First-principles data

Q: What does r²SCAN+rVV10 give for HF-modified AlN(0001) (6.0 HF adsorbed per nm², top Al initially 75% OH-capped and 25% H₂O-capped) (lateral cell area of 1.00 nm²) (remark: a rebuilt layer, which a real surface needn't reach; the polar slab has an unscreened field; the starting surface has a lower form)?
A: The mean Bader charge before the modification (surface Al bonded to 1 F of the added atoms) is 2.52 e, the mean Bader charge after the modification (surface Al bonded to 1 F of the added atoms) is 2.53 e, the mean length of the intact back bonds to N before the modification (surface Al bonded to 1 F of the added atoms) is 1.900 Å and the mean length of the intact back bonds to N after the modification (surface Al bonded to 1 F of the added atoms) is 1.883 Å.

Q: What does HSE06 give for Pt on Al's site in InAl7N8 (Cm) (an ordered alloy, on the 2a site with 4 N neighbours at a mean 1.91 Å)?
A: The distance from the Pt atom to its nearest neighbour, N (charge +2) is 1.97 Å, the displacement of the Pt atom from the lattice site (charge +2) is 0.01 Å, the distance from the Pt atom to its nearest neighbour, N (charge +1) is 1.99 Å, the displacement of the Pt atom from the lattice site (charge +1) is 0.02 Å, the distance from the Pt atom to its nearest neighbour, N (charge 0) is 2.11 Å and the displacement of the Pt atom from the lattice site (charge 0) is 0.06 Å.

Q: What does binary-encounter-Bethe (BEB) theory on Hartree-Fock orbitals with an ωB97M-V threshold give for gaseous Pd(OH)(Me-amd) (name: (N,N'-dimethylacetamidinato)(hydroxo)palladium) (remark: not checked against measurements)?
A: The electron-impact ionization rate coefficient (Maxwellian electrons, kT = 2 eV) is 5.5e-16 m³/s, the electron-impact ionization rate coefficient (Maxwellian electrons, kT = 3 eV) is 3.9e-15 m³/s, the electron-impact ionization rate coefficient (Maxwellian electrons, kT = 5 eV) is 2.4e-14 m³/s and the electron-impact ionization rate coefficient (Maxwellian electrons, kT = 10 eV) is 1.3e-13 m³/s.

Task: estimate the HSE06 result for Zn substituting for In neighboring the F interstitial (Zn_In–Fᵢ) in c-In₂O₃ (charge -1, spin 1/2, on the In site with 6 O at a mean 2.18 Å, about C1 symmetry, nucleus: In with 6 O at 2.13 to 2.27 Å, 2.27 Å from the atom with the most spin).
Answer: quadrupole coupling eQVzz/h of ¹¹⁵In 94.2 MHz, field-gradient asymmetry η 0.48, net spin on the atom (in its Voronoi cell) -0.004 electrons, net s spin on the atom (in its PAW sphere) -0.003 electrons and net p spin on the atom (in its PAW sphere) -0.004 electrons

Q: What does HSE06 ΔSCF on r²SCAN+rVV10 geometries give for a Hf atom (bonded to 3 N and 5 C, and to F of the surface) of intact adsorbed HfCp(NMe2)3 on fluorine-passivated Si(100)-2×1 surface with a single F on every dimer atom (surface concentration Γ = 0.85 nm⁻²) (remark: its lab check passed, but had no case like this; partly dissociated, with a bond stretched by over 18%; its calibration, in a metal, may not carry over; at best metastable, as a reacted form is lower; less sure for a transition metal in a compound)?
A: The core-level Hf 4f7/2 binding energy (from the vacuum level of the adsorbate-free surface, calibrated to one measured line) is 21.90 eV.

Q: What does r2SCAN give for a Ga atom (bonded to 5 O at 1.87 to 2.06 Å) in amorphous In-Ga oxide (In:Ga = 1:2) (defect-free, quenched sample 5) (remark: such values missed their lab check; a learned potential made the glass)?
A: The quadrupole coupling C_Q of ⁷¹Ga is -10.9 MHz and the field-gradient asymmetry η is 0.11.

Task: estimate the HSE06 result for La on Hf's site next to Sn on Hf's site in monoclinic HfO2 (P21/c) (in its lowest form at each charge) (remark: not checked against measurements).
Answer: change in formation energy at a hydrostatic volume change of -1.5% (charge -1, Fermi level at the valence band top) 304 meV, change in formation energy at a hydrostatic volume change of +1.5% (charge -1, Fermi level at the valence band top) -305 meV, change in formation energy at -2% biaxial strain in the (001) plane (charge -1, Fermi level at the valence band top) 486 meV, change in formation energy at +2% biaxial strain in the (001) plane (charge -1, Fermi level at the valence band top) -469 meV, change in formation energy at -1% strain under uniaxial stress along [100] (charge -1, Fermi level at the valence band top) 126 meV and change in formation energy at +1% strain under uniaxial stress along [100] (charge -1, Fermi level at the valence band top) -133 meV

Task: estimate the r²SCAN+rVV10 result for a vdW bilayer of In₂S₃ with α-In₂Se₃-type layers stacked AbBcA BaCcB and their four-coordinate sides pointing away from each other (compressive normal stress of 4 GPa across the layers, letters run bottom to top, capital letters denote anions) (remark: not checked against measurements; a layer's own planes slip at some shifts, so it may keep its form only by symmetry).
Answer: interlayer spacing between the facing atomic planes 2.559 Å, electrostatic potential step (vacuum above minus below) 5.9 mV, interlayer shear mode of rigid layers 25.9 cm-1, interlayer breathing mode of rigid layers 44.4 cm-1, mean electrostatic potential at the upper layer's atoms minus the lower's 4.7 mV and electron transfer from the lower layer to the upper -1.03 ×10¹² cm⁻²

Q: What does transition-state theory on HSE06-D3(BJ)//r²SCAN+rVV10 with a CCSD(T) cluster correction give for the etch step (*O)SiCl3 + HCl(g) → *OH + SiCl4(g) (HCl breaking the last Si-O back bond; once the site has reacted with 2 HCl) on α-cristobalite SiO2(101) with 4.9 single silanols per nm² (1.63 nm² cell) (remark: r2SCAN+rVV10 missed its lab check on barriers)?
A: The log10 of the rate of crossing the barrier in s⁻¹ (from the gas at 1 Torr, per free site, 25 °C) is -26.4, the log10 of the rate of crossing the barrier in s⁻¹ (from the gas at 1 Torr, per free site, 250 °C) is -14.2, the log10 of the rate of crossing the barrier in s⁻¹ (from the gas at 1 Torr, per free site, 600 °C) is -7.6, the log10 of the rate constant of crossing the barrier in s⁻¹ (from the adsorbed state, 25 °C) is -24.3, the log10 of the rate constant of crossing the barrier in s⁻¹ (from the adsorbed state, 250 °C) is -8.8 and the log10 of the rate constant of crossing the barrier in s⁻¹ (from the adsorbed state, 600 °C) is -0.6.

Q: What does r2SCAN give for V_O–H complex with a single H in a-InGaZnO₄ (quenched at 270 K/ps) (remark: a learned potential made the glass; not checked against measurements; the RPA puts such levels lower in energy; some of its traps are shallow in r2SCAN, and may ionise in a larger cell; leaves out sites that trap nothing; at some sites another trap is over 1 eV lower)?
A: The standard deviation over sites of the transition level (+1/-1) is 0.33 eV and the standard deviation over sites of the transition level (+1/-1, after any downhill hop at each charge) is 0.29 eV.

Task: estimate the RPBE//rev-vdW-DF2 result for CH₂CCC* → CHCCC* + H* on the Sc/Si-terminated ScSi(010) surface (lattice constants c < a < b) (remark: not checked against measurements).
Answer: reaction energy (each species adsorbed separately) 0.35 eV

Q: What does PBEsol on HSE06 geometries give for F substituting for O neighboring the H interstitial (F_O–Hᵢ) in zircon (ZrSiO₄) (q = +1, S = 1/2, approximately C1 symmetry) (remark: this charge is never the stable one)?
A: The net spin on all the F atoms is 0.03 electrons, the net spin on all the H atoms is 0.01 electrons, the net spin on all the O atoms is 0.19 electrons, the net spin on all the Si atoms is 0.03 electrons and the net spin on all the Zr atoms is 0.74 electrons.